DFT results

Compound; Symmetry; Method; Result
Ca5Al9; R-3m, no. 166; r2SCAN; cell volume per atom 22.5 Å3/atom
Li2BaMg10(110) surface; Fmmm, no. 69; r2SCAN; surface energy γ 0.65 J m-2